formula & space group & system & method & remark & result \\
\hline
ordered Hg₀.₂Cd₀.₈S₀.₂Te₀.₈ & No. 160 & +1.6% biaxial strain in the (0001) plane, other dimensions held & GGA-PBEsol & - & ΔE vs. the undeformed cell 4.953 meV per atom; mean in-plane normal stress in the tension-positive convention 1.488 GPa \\
NaAl2S3I & Cm & -0.75% biaxial strain in the (001) plane & r²SCAN & - & ΔE vs. the undeformed cell 0.660 meV per atom; mean in-plane normal stress in the tension-positive convention -0.537 GPa \\
B₂NP & No. 115 & +1% uniaxial strain along [001] & GFN1-xTB (tight binding) & - & ΔE vs. the undeformed cell 1.084 meV per atom; axial stress under uniaxial loading (tensile positive) 3.925 GPa \\
BeNaAgSiSe₄ & No. 82 & -1.6% uniaxial strain along [110] & MACE-MPA-0+D3(BJ) (machine-learned potential) & - & ΔE vs. the undeformed cell -0.567 meV per atom; axial stress under uniaxial loading (tensile positive) 0.255 GPa \\
ordered CaSn₀.₅Ge₀.₅Se₂ & No. 10 & -2.25% biaxial strain in the (001) plane & DFT-LDA & - & ΔE vs. the undeformed cell 6.919 meV per atom; mean in-plane normal stress in the tension-positive convention -2.070 GPa \\
davemaoite (calcium metasilicate) & No. 221 & +3% biaxial strain in the (110) plane & rigid-ion Morse (force field) & - & ΔE vs. the undeformed cell 25.83 meV per atom; mean in-plane normal stress in the tension-positive convention 13.62 GPa \\
Hf₂ZrSSe₅ & No. 8 & +2% biaxial strain in the (001) plane, other dimensions held & r²SCAN+D3(BJ) & - & ΔE vs. the undeformed cell 9.002 meV per atom; mean in-plane normal stress in the tension-positive convention 2.781 GPa \\
Cs₂RbMg₃H₉ & No. 166 & -3% uniaxial strain along [11-20], other dimensions held & GGA-PBEsol & - & ΔE vs. the undeformed cell 2.421 meV per atom; axial stress under uniaxial loading (tensile positive) -1.710 GPa \\
HfSn2PtS8 & C2/m & +1.5% biaxial strain in the (100) plane & PET-OMAD-S (machine-learned potential) & - & ΔE vs. the undeformed cell 1.902 meV per atom; mean in-plane normal stress in the tension-positive convention 0.894 GPa \\
CdZn5S4Se2 & P3m1 & +2.25% shear strain between [11-20] and [1-100] & PET-MAD-S 1.6 (machine-learned potential) & - & ΔE vs. the undeformed cell 0.908 meV per atom; τ 0.616 GPa \\
ZrSe₂ (zirconium diselenide) & No. 166 & +1.5% biaxial strain in the (0001) plane & optB88-vdW & - & ΔE vs. the undeformed cell 4.349 meV per atom; mean in-plane normal stress in the tension-positive convention 1.750 GPa \\
ZrSn₂S₃Se₃ & No. 156 & +0.5% biaxial strain in the (0001) plane & PET-OMat-S+D3(BJ) (machine-learned potential) & - & ΔE vs. the undeformed cell 0.500 meV per atom; mean in-plane normal stress in the tension-positive convention 0.656 GPa \\
B₂PAs & No. 115 & -3.6% uniaxial strain along [100] & PET-MAD-S 1.6 (machine-learned potential) & - & ΔE vs. the undeformed cell 17.45 meV per atom; axial stress under uniaxial loading (tensile positive) -12.84 GPa \\
K2CaSn2S4 & C2/m & +2.4% biaxial strain in the (100) plane & GGA-PBEsol & - & ΔE vs. the undeformed cell 3.152 meV per atom; mean in-plane normal stress in the tension-positive convention 0.683 GPa \\
L10 FePt & P4/mmm & +3% uniaxial strain along [100] & PET-OMat-S (machine-learned potential) & - & ΔE vs. the undeformed cell 8.543 meV per atom; axial stress under uniaxial loading (tensile positive) 6.306 GPa \\
YSc₂AlN₄ & No. 65 & +3.6% biaxial strain in the (010) plane, other dimensions held & rSCAN & - & ΔE vs. the undeformed cell 39.20 meV per atom; mean in-plane normal stress in the tension-positive convention 13.90 GPa \\
layered LiCoO2 & R-3m & +2.4% uniaxial strain along [1-100] & r²SCAN & - & ΔE vs. the undeformed cell 4.993 meV per atom; axial stress under uniaxial loading (tensile positive) 8.369 GPa \\
MgGa₂HfO₆ & No. 146 & +2.4% uniaxial strain along [11-20] & MACE-MPA-0 (machine-learned potential) & - & ΔE vs. the undeformed cell 3.902 meV per atom; axial stress under uniaxial loading (tensile positive) 4.835 GPa \\
GaGeO₃ & No. 162 & -1.2% uniaxial strain along [11-20] & GGA-PBEsol & - & ΔE vs. the undeformed cell 1.184 meV per atom; axial stress under uniaxial loading (tensile positive) -2.508 GPa \\
Cu₂CdSnS₂Se₂ & No. 5 & -0.75% biaxial strain in the (001) plane & PET-OMAD-S (machine-learned potential) & - & ΔE vs. the undeformed cell 0.568 meV per atom; mean in-plane normal stress in the tension-positive convention -0.569 GPa \\
CaSn2 & P-3m1 & +4.5% uniaxial strain along [11-20], other dimensions held & r²SCAN & doubtful & ΔE vs. the undeformed cell 13.19 meV per atom \\
YCo₂Ge₂ & No. 139 & -1.5% biaxial strain in the (001) plane & MACE-MPA-0 (machine-learned potential) & - & ΔE vs. the undeformed cell 4.128 meV per atom; mean in-plane normal stress in the tension-positive convention -2.775 GPa \\
Sr₂TeBr₂ & No. 166 & +1.5% uniaxial strain along [0001] & r²SCAN+D3(BJ) & - & ΔE vs. the undeformed cell 0.387 meV per atom; axial stress under uniaxial loading (tensile positive) 0.220 GPa \\
rock-salt CaO & Fm-3m & -2% biaxial strain in the (111) plane & GGA-PBEsol & - & ΔE vs. the undeformed cell 9.113 meV per atom; mean in-plane normal stress in the tension-positive convention -5.225 GPa \\
NiSi₂ (nickel disilicide) & No. 225 & +1% uniaxial strain along [110] & MACE-MPA-0 (machine-learned potential) & - & ΔE vs. the undeformed cell 0.580 meV per atom; axial stress under uniaxial loading (tensile positive) 1.380 GPa \\
Ag₂CdZrS₄ & No. 121 & -1.5% biaxial strain in the (100) plane, other dimensions held & mBEEF & - & ΔE vs. the undeformed cell 4.377 meV per atom; mean in-plane normal stress in the tension-positive convention -1.669 GPa \\
K₃P (potassium phosphide) & No. 194 & +2.4% biaxial strain in the (0001) plane & r²SCAN & - & ΔE vs. the undeformed cell 4.698 meV per atom; mean in-plane normal stress in the tension-positive convention 0.887 GPa \\
ordered Zn₀.₇₅Cd₀.₂₅S₀.₂₅Se₀.₅Te₀.₂₅ & No. 1 & +1.6% uniaxial strain along [001] & r²SCAN & - & ΔE vs. the undeformed cell 1.340 meV per atom; axial stress under uniaxial loading (tensile positive) 1.095 GPa \\
Zn₂Hg₄Se₅Te & No. 156 & +2% biaxial strain in the (10-10) plane & PET-MAD-S 1.6 (machine-learned potential) & - & ΔE vs. the undeformed cell 5.271 meV per atom; mean in-plane normal stress in the tension-positive convention 1.486 GPa \\
3R-molybdenum disulfide & No. 160 & +3% uniaxial strain along [0001], other dimensions held & r²SCAN+rVV10 & - & ΔE vs. the undeformed cell 1.529 meV per atom; axial stress under uniaxial loading (tensile positive) 1.061 GPa \\
Ba₂LaTaO₆ & No. 12 & -2% biaxial strain in the (001) plane & vdW-DF2 & - & ΔE vs. the undeformed cell 7.915 meV per atom; mean in-plane normal stress in the tension-positive convention -3.707 GPa \\
NbAs (niobium arsenide) & No. 109 & +2% biaxial strain in the (110) plane, other dimensions held & GGA-PBEsol & - & ΔE vs. the undeformed cell 17.11 meV per atom; mean in-plane normal stress in the tension-positive convention 7.759 GPa \\